DFT results

cubic rhodium aluminide (Pm3̄m), S bound to the Al vacancy, S next to 8 Rh and 5 Al by r²SCAN => smallest ħω of the three localized S modes in a rigid host lattice 22 meV, S vibrational energy ħω (middle of three modes, frozen host lattice) 28 meV, highest vibrational mode energy ħω of S (host atoms fixed) 28 meV
cubic titanium monocarbide (Fm3̄m), Sᵢ migration, at rest S takes a site of C and pushes that atom out, at the highest saddle for diffusion in three dimensions, S next to 2 C and 2 Ti by r²SCAN => lower S vibrational frequency ħω normal to the jump path in a rigid host lattice 53 meV, energy ħω of the higher of the two S modes transverse to the diffusion path (frozen lattice) 82 meV